Calculated properties

Compound & System & Theory & Remark & Result \\
\hline
ligand-exchange pathway from PtH(CH$_{3}$)(CO)$_{2}$ + AlH$_{3}$ to PtH$_{2}$(CO)$_{2}$ + AlH$_{2}$(CH$_{3}$) in the gas phase & - & PW6B95-D3(BJ) on a saddle from the learned potential OrbMol-v2 & not checked against measurements; DFT didn't confirm this saddle & transition-state electronic energy relative to the separated reactants (singlet path) -52.1 kJ/mol \\
the gas-phase ligand exchange WHCl5 + SiH4 → WH2Cl4 + SiH3Cl & - & PW6B95-D3(BJ) on a saddle from the learned potential OrbMol-v2 & not checked against measurements; DFT didn't confirm this saddle & transition-state electronic energy relative to the separated reactants (singlet path) 9.7 kJ/mol \\
formation of GeH$_{3}$ and HBr from GeH$_{4}$ and a free Br atom via gas-phase abstraction & - & PW6B95-D3(BJ) on a saddle from the learned potential OrbMol-v2 & not checked against measurements; DFT didn't confirm this saddle & transition-state electronic energy relative to the separated reactants (doublet path) -27.2 kJ/mol \\
the gas-phase abstraction MoCp2Cl2 + H → MoCp2Cl + HCl & - & PBE0-D3(BJ) on a saddle from the learned potential OrbMol-v2 & not checked against measurements; DFT didn't confirm this saddle & transition-state electronic energy relative to the separated reactants (doublet path) 22.7 kJ/mol \\
gas-phase ligand exchange Ni(CH2CHCH2)Cp + Ga(CH3)3 → Ni(CH3)Cp + Ga(CH2CHCH2)(CH3)2 & - & PBE0-D3(BJ) on a saddle from the learned potential OrbMol-v2 & not checked against measurements; DFT didn't confirm this saddle & transition-state electronic energy relative to the separated reactants (singlet path, step 1 of 2) 36.3 kJ/mol \\
ligand-exchange pathway from Ti(CH$_{3}$)Cl$_{3}$ + Al(C$_{2}$H$_{5}$)$_{3}$ to Ti(C$_{2}$H$_{5}$)(CH$_{3}$)Cl$_{2}$ + Al(C$_{2}$H$_{5}$)$_{2}$Cl in the gas phase & - & ωB97M-V on a saddle from the learned potential OrbMol-v2 & not checked against measurements; DFT didn't confirm this saddle & transition-state electronic energy relative to the separated reactants (singlet path, step 2 of 2) -29.4 kJ/mol \\
the gas-phase ligand exchange RuHF4 + BH3 → RuH2F3 + BH2F & - & ωB97M-V on a saddle from the learned potential OrbMol-v2 & not checked against measurements; DFT didn't confirm this saddle & transition-state electronic energy relative to the separated reactants (doublet path, step 2 of 2) -35.0 kJ/mol \\
the gas-phase ligand exchange PtH(CH3)(cod) + AlH3 → PtH2(cod) + AlH2(CH3) & cod: 1,5-cyclooctadiene & PW6B95-D3(BJ) on a saddle from the learned potential OrbMol-v2 & not checked against measurements; DFT didn't confirm this saddle & transition-state electronic energy relative to the separated reactants (singlet path, step 2 of 2) -94.6 kJ/mol \\
gas-phase reaction MoO2Br2 + Si(NH2)3 → MoOBr2 + Si(O)(NH2)3 & second reactant: a molecular model of a K centre, which is a threefold Si with an unpaired electron; surface modeled: silicon nitride & r²SCAN-D4 on a saddle from the learned potential OrbMol-v2 & not checked against measurements; DFT didn't confirm this saddle & transition-state electronic energy relative to the separated reactants (doublet path, step 2 of 2) 111.0 kJ/mol \\
gas-phase silylation NbCp(CO)4 + SiH4 → Nb(SiH3)(CO)4 + CpH & - & PW6B95-D3(BJ) on a saddle from the learned potential OrbMol-v2 & not checked against measurements; DFT didn't confirm this saddle & transition-state electronic energy relative to the separated reactants (singlet path) 292.4 kJ/mol \\
Ta(CH$_{3}$)$_{3}$Cl$_{2}$ + N$_{2}$H$_{4}$ → Ta(NH$_{2}$NH)(CH$_{3}$)$_{3}$Cl + HCl (gas-phase protonolysis) & - & PW6B95-D3(BJ) on a saddle from the learned potential OrbMol-v2 & not checked against measurements; DFT didn't confirm this saddle & transition-state electronic energy relative to the separated reactants (singlet path, step 1 of 2) -10.0 kJ/mol \\
the gas-phase ligand exchange WO(CH3)Cl3 + Al(CH3)3 → WO(CH3)2Cl2 + Al(CH3)2Cl & - & ωB97M-V on a saddle from the learned potential OrbMol-v2 & not checked against measurements; DFT didn't confirm this saddle & transition-state electronic energy relative to the separated reactants (singlet path, step 1 of 2) -36.4 kJ/mol \\
gas-phase ligand exchange Rh(EtCp)(CO)2 + Al(CH3)3 → Rh(CH3)(CO)2 + Al(EtCp)(CH3)2 & - & ωB97M-V on a saddle from the learned potential OrbMol-v2 & not checked against measurements; DFT didn't confirm this saddle & transition-state electronic energy relative to the separated reactants (singlet path, step 2 of 2) 30.9 kJ/mol \\
ligand-exchange pathway from In(C$_{2}$H$_{5}$)$_{2}$(CH$_{3}$) + Zn(C$_{2}$H$_{5}$)$_{2}$ to In(C$_{2}$H$_{5}$)$_{3}$ + Zn(C$_{2}$H$_{5}$)(CH$_{3}$) in the gas phase & - & ωB97M-V on a saddle from the learned potential OrbMol-v2 & not checked against measurements; DFT didn't confirm this saddle & transition-state electronic energy relative to the separated reactants (singlet path) -33.2 kJ/mol \\
gas-phase insertion reaction of SiH₂ with RuCl₄ giving Ru(SiH₂Cl)Cl₃ & - & PBE0-D3(BJ) on a saddle from the learned potential OrbMol-v2 & not checked against measurements; DFT didn't confirm this saddle; a ground state's spin is unsure & transition-state electronic energy relative to the separated reactants (singlet path, step 1 of 2) -48.2 kJ/mol; transition-state electronic energy relative to the separated reactants (singlet path, step 2 of 2) -324.9 kJ/mol \\
the gas-phase ligand exchange RuOF4 + SiH2Cl2 → RuOClF3 + SiH2ClF & - & PW6B95-D3(BJ) on a saddle from the learned potential OrbMol-v2 & not checked against measurements; DFT didn't confirm this saddle & transition-state electronic energy relative to the separated reactants (singlet path, step 1 of 2) 12.7 kJ/mol \\
the gas-phase silylation Ta((CH3)3CN)(N(CH3)2)3 + SiHCl3 → Ta((CH3)3CN)(N(CH3)2)2(SiCl3) + HN(CH3)2 & - & r²SCAN-D4 on a saddle from the learned potential OrbMol-v2 & not checked against measurements; DFT didn't confirm this saddle & transition-state electronic energy relative to the separated reactants (singlet path, step 2 of 2) 45.6 kJ/mol \\